Formula & Symmetry & Functional & Result \\
\hline
trigonal intermetallic Sc$_2$Ru$_3$Sn & P-3m1 & DFT-r2SCAN & 450 nm reflectance 43 %; 550 nm reflectance 47 %; 633 nm reflectance 44 %; 650 nm reflectance 42 % \\
monoclinic Se$_2$S & P2$_1$ & r2SCAN+rVV10 & B/G 1.77; speed of longitudinal sound waves 2.75 km s⁻¹; shear sound velocity 1.56 km s⁻¹; mean sound velocity v$_m$ 1.74 km s⁻¹; Debye temperature T$_D$ 173 K; minimum lattice thermal conductivity κ$_{min}$ 0.37 W/m·K \\